First-principles data

Q: What does DFT (PBEsol) give for Al4AsSb3 [P-4m2]?
A: The lowest optical phonon at the zone centre (negative if imaginary) is 55.34 cm⁻¹.

Q: What does PET-MAD-S 1.6 (machine-learned potential) give for Pb₂MgSe₂Te [I4/mmm]?
A: The volume is 28.5 Å³ per atom.

As measured, unstrained CdTe (zinc blende, F-43m) has a band gap of 1.5 eV.
Q: What does DFT (PBE) give for CdTe (+3% uniaxial strain along [001])?
A: The calculated band gap is 0.51 eV.

Task: estimate the DFT (PBEsol) result for Rb₂PtC₂ [P3̄m1] (+1.5% biaxial strain in the (0001) plane).
Answer: lowest optical phonon at the zone centre (negative if imaginary) 34.31 cm⁻¹, mean lattice thermal conductivity at 300 K 5.636 W/(m K), lattice thermal conductivity across the c axis at 300 K 1.139 W/(m K), lattice thermal conductivity along the c axis at 300 K 14.63 W/(m K) and mean lattice thermal conductivity at 300 K with a single isotope of each element 5.689 W/(m K)